Within at 0 K, r2SCAN+rVV10, BaSr3SnS5 (#1) is found to have a largest linear electro-optic coefficient at constant strain of 10.28 pm/V, a clamped Pockels figure of merit n³r maximised over direction of 125.3 pm/V and a maximum clamped EO figure of merit n³r/ε_r (ε_r in the field direction) of 7.07 pm/V.

RbY2BiAl2Ti2O12 (#8) was studied in at 0 K, r2SCAN, where its largest linear electro-optic coefficient at constant strain equals 19.87 pm/V, its clamped Pockels figure of merit n³r maximised over direction equals 232.3 pm/V and its maximum clamped EO figure of merit n³r/ε_r (ε_r in the field direction) equals 5.93 pm/V.

Ni2In-type calcium fluoride was studied in at 0 K, the Pockels tensor, where its largest linear electro-optic coefficient at constant strain equals 0.00 pm/V, its maximum clamped EO figure of merit n³r/ε_r (ε_r in the field direction) equals 0.00 pm/V and its clamped Pockels figure of merit n³r maximised over direction equals 0.0 pm/V.

Within at 0 K, r2SCAN, Ba3Ti3O6(BO3)2 (P31m) is found to have a largest linear electro-optic coefficient at constant strain of 27.04 pm/V, a clamped Pockels figure of merit n³r maximised over direction of 258.3 pm/V and a maximum clamped EO figure of merit n³r/ε_r (ε_r in the field direction) of 11.48 pm/V.

silver niobate (AgNbO3) (#148) was studied in at 0 K, the Pockels tensor, where its largest linear electro-optic coefficient at constant strain equals 0.00 pm/V, its maximum clamped EO figure of merit n³r/ε_r (ε_r in the field direction) equals 0.00 pm/V and its clamped Pockels figure of merit n³r maximised over direction equals 0.0 pm/V.

AgCu2Sc3S6 (#157) was studied in at 0 K, r2SCAN, where its largest linear electro-optic coefficient at constant strain equals 4.30 pm/V, its clamped Pockels figure of merit n³r maximised over direction equals 110.7 pm/V and its maximum clamped EO figure of merit n³r/ε_r (ε_r in the field direction) equals 9.65 pm/V.

BaAgInTe2 (#160) was studied in at 0 K, r2SCAN, where its largest linear electro-optic coefficient at constant strain equals 2.52 pm/V, its maximum clamped electro-optic figure of merit n³r equals 60.9 pm/V and its maximum clamped EO figure of merit n³r/ε_r (ε_r in the field direction) equals 4.03 pm/V.